{"formula": "ordered Hg0.5Mg0.5Se", "sg": "R3m", "xc": "DFT (r2SCAN)", "energy difference ΔE with respect to the P3m1 phase [meV per atom]": 3.11}